- clean, distorted cubic TaN(100) surface, surface Ta atom (bonded to 5 N, and to C of the adsorbate; 0.3 Å below the adsorbate-free surface's top heavy atom; one of 2 alike) beside intact adsorbed Mo(CO)6, adsorption density 0.65 nm⁻²: RPBE ΔSCF on r²SCAN+rVV10 geometries (remark: its lab check passed, but had no case like this; the thin slab distorts; the surface is metastable, as it has a lower form; the slab is probably too thin, so it may be 0.4 eV off) Ta 4f7/2 CLS relative to the substrate component -0.54 eV
- amorphous SiO2 with 4.1 OH groups/nm², Ta atom (in C10H31N5Ta; bonded to 5 N, and to O of the surface) of reacted Ta(NMe2)5 (turned into C10H31N5Ta (with H from the slab, on O)), adsorption density 0.69 nm⁻²: HSE06 ΔSCF on r²SCAN+rVV10 geometries (remark: not checked against measurements; one small patch, and a learned potential made the glass; the surface is metastable, as it has a lower form; other products may be lower; less sure for a transition metal in a compound) core-level Ta 4f7/2 binding-energy shift (relative to Ta bonded to 5 N in gaseous Ta(NMe2)5) 0.62 eV